Computed values

one Sc atom on free-standing monolayer GaSe with one Se vacancy in the upper face by RPBE on r2SCAN+rVV10 geometries (remark: the same calculation in r2SCAN+rVV10 missed its lab check; a lower state that displaces an atom of the sheet isn't counted) -> binding energy (at its deepest site, against the free atom, positive if bound) 3.13 eV, energy relative to an adatom on the pristine sheet (at its deepest site) -1.12 eV
cubic Co (space group No. 225), Ti_Co + O_i defect complex, supercell with 108 lattice sites by PBEsol on rescaled r2SCAN geometries (remark: not checked against measurements) -> binding energy (of the most stable configuration found, positive if they attract) 0.738 eV